Simulation summary

At the r2SCAN+rVV10 level, the band of the bend of SiH bonded to three Si (2 modes per cell) at the reacting site before the step H* + H* → H2(g) (at neighbouring atoms of two dimers in one row (Si-H and Ge-H)) on (2×1)-reconstructed Si(001) with all other surface sites left bare (cell area 2.4 nm²) shows a harmonic wavenumber (intensity-weighted mean) of 617 cm-1 and a harmonic wavenumber with D in place of H of 455 cm-1.
At the DFT (PBEsol) level, the band of the N-H stretch of hydrogen-bonded NH bonded to two Si (one mode per cell) at the reacting site after the step N-HfCl3* + NH3 → N-HfCl2(NH2)* + HCl (earlier: HfCl4 binds at N-H and loses Cl as HCl) on (0001)-oriented β-Si₃N₄ with 6.0 NH₂ and 6.0 NH surface species per nm² (cell area 1.5 nm²) (remark: such values missed their lab check in r2SCAN+rVV10; the product may have lower forms) shows a harmonic wavenumber of 2835 cm-1.
At the DFT (PBEsol) level, the band of the torsion of OH bonded to Hf (one mode per cell) at the reacting site before the step (O)2HfCl2* + H2O → (O)2HfCl(OH)* + HCl (earlier: HfCl4 binds at O-H and loses Cl as HCl, then the grafted group loses Cl as HCl to another O-H) on hydroxylated monoclinic HfO₂(1̄11) slab carrying 2.3 bridging and 2.3 terminal OH groups per square nanometer (cell area 1.3 nm²) (remark: such values missed their lab check in r2SCAN+rVV10) shows a harmonic wavenumber of 541 cm-1.
According to DFT (PBEsol), the band of the scissor of NH2 bonded to Si (one mode per cell) at the reacting site after the step N-H* + Hf(NEtMe)4 → N-Hf(NEtMe)3* + HNEtMe on α-cristobalite SiO2(101) with 4.9 NH2 per nm² (1.6 nm² cell) (remark: such values missed their lab check in r2SCAN+rVV10; one of several forms of this termination; the product may have lower forms) has a harmonic wavenumber of 1499 cm-1.